DFT results

formula	space group	case	functional	remark	result
ScSi2NbO8	No. 119	-	PBE	-	length of lattice vector a 6.550 Å; c-axis length 5.967 Å; D_calc 4.177 g/cm^3; average nearest-neighbor distance ⟨dNN⟩ 1.720 Å; shortest Nb nearest-neighbour distance 2.058 Å; longest Nb bond length in the first coordination shell 2.198 Å
Mg8FeCoO10	Cm	-	PBE+U	-	E_f -2.67 eV per atom
BaSnS2	No. 14	+2% (010) biaxial strain	LDA	-	effective mass of electrons 0.37 m₀
orthorhombic lanthanum titanium trioxide	No. 62	-	PBEsol	doubtful: the average over energy may be far from the value at the Fermi level itself, and can even change the other way	DOS within ~0.4 eV of EF 0.431 states/eV per atom
TaSTe	No. 216	-	r2SCAN	without LO-TO splitting	highest optical phonon frequency at Γ 389 1/cm
Cu4TiS4	No. 121	at a pressure of 5 GPa	mBJ	-	calculated VBM–CBM gap 1.66 eV
WTaS3Se	-	ultrathin sheet	PW91	-	DOS within ~0.2 eV of EF 0.483 states/eV per atom
La3InSi	Pm-3m	-	PBEsol	-	volume per atom 35.4 Å³ per atom
SiGe5	I-4m2	at 1.5 GPa	rev-vdW-DF2	-	volume per atom 22.3 Å³ per atom
ordered Cd0.5Hg0.5Te	No. 26	+1.2% uniaxial strain parallel to [100]	AM05	doubtful: the gap is so narrow that the bands may be crossed or inverted	calculated minimum direct band gap 0.069 eV
HfTiSi4	Amm2	-1.5% biaxial strain in the (001) plane	PBE	-	volume per atom 15.1 Å³ per atom
TiRuNiGa	No. 99	-	PBE	doubtful: it includes the strain energy of another functional's geometry	E_f -0.51 eV per atom